Computed values

HfGeO4 (R-3m) by GGA-PBEsol => volumetric mass density 8.814 g cm⁻³, mean distance to the closest neighbouring atom 2.103 Å, ⟨d⟩ from the Ge site to its 8 NNs 2.100 Å
K2ZnC2O6 (R-3m) by GGA-PBEsol => volumetric mass density 3.326 g cm⁻³, mean distance to the closest neighbouring atom 1.627 Å, a 5.141 Å, lattice constant c 17.25 Å, ⟨d⟩ from the Zn site to its 6 NNs 2.100 Å
Pb2MnFeO6 (P4/mmm) by GGA-PBEsol => volumetric mass density 9.241 g cm⁻³, mean distance to the closest neighbouring atom 2.067 Å, a 3.818 Å, lattice constant c 7.658 Å, ⟨d⟩ from the Pb site to its 12 NNs 2.702 Å
Na2Br3 (R-3c) by GGA-PBEsol => volumetric mass density 3.410 g cm⁻³, mean distance to the closest neighbouring atom 2.929 Å, a 7.934 Å, lattice constant c 15.31 Å, ⟨d⟩ from the Br site to its 4 NNs 2.936 Å
Zr2NbN3 (Cmcm) by GGA-PBE => volumetric mass density 7.526 g cm⁻³, mean distance to the closest neighbouring atom 2.241 Å, a 4.540 Å, unit cell dimension b 13.60 Å, lattice constant c 4.536 Å
ordered NaTa0.5Nb0.5O3 (R-3) by GGA-PBEsol => volumetric mass density 5.826 g cm⁻³, mean distance to the closest neighbouring atom 2.063 Å, a 5.496 Å, lattice constant c 13.59 Å, ⟨d⟩ from the Na site to its 3 NNs 2.403 Å
NbSeTe (R3m) by PBE+D3(BJ) => volumetric mass density 7.173 g cm⁻³, mean distance to the closest neighbouring atom 2.655 Å, a 3.516 Å, lattice constant c 19.43 Å, ⟨d⟩ from the Nb site to its 6 NNs 2.689 Å
MgAl2 (Fd-3m) by GGA-PBEsol => volumetric mass density 2.341 g cm⁻³, mean distance to the closest neighbouring atom 2.853 Å, a 7.630 Å, ⟨d⟩ from the Mg site to its 16 NNs 3.198 Å
LaTiSi (I41md) by DFT-LDA => volumetric mass density 5.275 g cm⁻³, mean distance to the closest neighbouring atom 2.724 Å, a 4.202 Å, lattice constant c 15.32 Å, ⟨d⟩ from the Ti site to its 3 NNs 2.491 Å
Cu4CoPtNi2 (P4/mmm) by GGA-PBEsol => volumetric mass density 11.27 g cm⁻³, mean distance to the closest neighbouring atom 2.501 Å, a 3.583 Å, lattice constant c 7.180 Å, ⟨d⟩ from the Cu site to its 12 NNs 2.536 Å
BaSnRu2O6 (P4/mmm) by GGA-PBE => volumetric mass density 7.182 g cm⁻³, mean distance to the closest neighbouring atom 2.152 Å, a 4.012 Å, lattice constant c 7.960 Å, ⟨d⟩ from the Sn site to its 12 NNs 2.775 Å
WTaGe2Si2 (P4mm) by GGA-PBE => volumetric mass density 10.41 g cm⁻³, mean distance to the closest neighbouring atom 2.681 Å, a 3.313 Å, lattice constant c 8.231 Å, ⟨d⟩ from the Ta site to its 10 NNs 2.733 Å